First-principles data

Within r²SCAN, Cl at the Σ27 (115)[1-10] symmetric tilt grain boundary in fcc Cu (most stable site, one solute atom per 1.00 nm²) is found to have a distance from the Cl solute to the nearest Cu atom of 2.50 Å, a QTAIM charge of the Cl solute of -0.62 e and a V_Voronoi of the Cl solute of 13.5 Å^3. Within r²SCAN, Cl at the Cu(111)/B1-TaN(111) CSL interface (Ta termination) (ground-state solute site, one solute per 0.72 nm² of interface, lattice-matched at 13:9 surface cells with a 13.9° twist, TaN strained by -2.3% and -2.3%) (remark: an idealized interface, with no sites tried inside the TaN; the partner has distorted) is found to have a distance from the Cl solute to the nearest Cu atom of 2.33 Å, a distance from the Cl solute to the nearest Ta atom of 2.47 Å, a QTAIM charge of the Cl solute of -0.73 e, a Hirshfeld magnetic moment of the Cl solute of 0.00 Bohr magnetons and a V_Voronoi of the Cl solute of 11.6 Å^3. Within r²SCAN, Cl at the coincidence interface between Cu(111) and bcc Ta(110) (minimum-energy site, one solute / 0.78 nm², 14:10 surface supercell match, θ = 10.2°, Ta strains 3.1% and -2.7%) (remark: an idealized interface, with no sites tried inside the Ta) is found to have a distance from the Cl solute to the nearest Cu atom of 2.32 Å, a distance from the Cl solute to the nearest Ta atom of 2.41 Å, a QTAIM charge of the Cl solute of -0.81 e and a V_Voronoi of the Cl solute of 14.5 Å^3. Cl at the coincidence-site-lattice (CSL) interface of Cu(111) and trigonal Ta2N(0001) with Ta termination (ground-state solute site, one solute per 0.72 nm² of interface, lattice-matched at 13:9 surface cells with a 13.9° twist, Ta2N strained by -1.2% and -1.2%) was studied in r²SCAN (remark: an idealized interface, with no sites tried inside the Ta2N), where its distance from the Cl solute to the nearest Cu atom equals 2.35 Å, its distance from the Cl solute to the nearest Ta atom equals 2.39 Å, its distance from the Cl solute to the nearest N atom equals 3.03 Å, its QTAIM charge of the Cl solute equals -0.80 e and its V_Voronoi of the Cl solute equals 13.6 Å^3.